compound	space group	case	theory	result
Pd$_{8}$AuIn$_{2}$(001) surface	Immm	12.0-Å-thick slab	r2SCAN	mean nearest-neighbor separation 2.699 Å; film thickness (nucleus to nucleus) 10.71 Å; minimum nearest-neighbour distance 2.652 Å
CaHgSn	-	(10$\bar{1}$0)-oriented slab, ≈8 Å thick, Hg → Cd substitution at the outermost Hg sites	PBEsol	mean nearest-neighbor separation 2.986 Å; out-of-plane distance between the outermost atoms 7.180 Å; distance from a substituted site to the nearest host atom in the film 2.856 Å
CoPt$_{2}$Ni$_{2}$Si$_{4}$	-	(11$\bar{2}$0)-oriented slab, ≈8 Å thick, Co → Ir substitution at the outermost Co sites	PBEsol	mean nearest-neighbor separation 2.289 Å; out-of-plane distance between the outermost atoms 6.352 Å; distance from a substituted site to the nearest host atom in the film 2.305 Å
RbNa$_{2}$Bi(010) surface	Pmmn	10.8-Å-thick slab	HSE06	mean nearest-neighbor separation 3.357 Å; film thickness (nucleus to nucleus) 10.32 Å; minimum nearest-neighbour distance 3.189 Å
Ca$_{2}$Pd$_{2}$Cu(100) surface	Immm	6.4-Å-thick slab	r2SCAN	mean nearest-neighbor separation 2.660 Å; film thickness (nucleus to nucleus) 4.314 Å; minimum nearest-neighbour distance 2.494 Å
Sc$_{4}$RhPt$_{2}$Zn(10$\bar{1}$0) surface	R$\bar{3}$m	6.6-Å-thick slab	r2SCAN	mean nearest-neighbor separation 2.669 Å; film thickness (nucleus to nucleus) 5.514 Å; minimum nearest-neighbour distance 2.548 Å
cubic V$_{4}$GaS$_{8}$(001) surface	-	9.5-Å-thick slab	PBEsol	mean nearest-neighbor separation 2.255 Å; film thickness (nucleus to nucleus) 7.505 Å; minimum nearest-neighbour distance 2.181 Å
BaCaZnAs$_{2}$(110) surface	Cmc2$_{1}$	8.4-Å-thick slab	PBEsol	mean nearest-neighbor separation 2.654 Å; film thickness (nucleus to nucleus) 7.827 Å; minimum nearest-neighbour distance 2.377 Å
PtNi$_{2}$Cu$_{3}$(010) surface	Cm	7.8-Å-thick slab	PBEsol	mean nearest-neighbor separation 2.431 Å; film thickness (nucleus to nucleus) 6.490 Å; minimum nearest-neighbour distance 2.361 Å
Rh$_{4}$Zn$_{3}$Sb(100) surface	I4/mmm	10.8-Å-thick slab	r2SCAN	mean nearest-neighbor separation 2.574 Å; film thickness (nucleus to nucleus) 9.002 Å; minimum nearest-neighbour distance 2.535 Å
Rb$_{2}$MgZn$_{2}$Se$_{4}$(010) surface	C2/m	6.0-Å-thick slab	HSE06	mean nearest-neighbor separation 2.628 Å; film thickness (nucleus to nucleus) 4.621 Å; minimum nearest-neighbour distance 2.259 Å
Zr$_{4}$IrGa(100) surface	I422	9.9-Å-thick slab	r2SCAN	mean nearest-neighbor separation 2.718 Å; film thickness (nucleus to nucleus) 8.198 Å; minimum nearest-neighbour distance 2.572 Å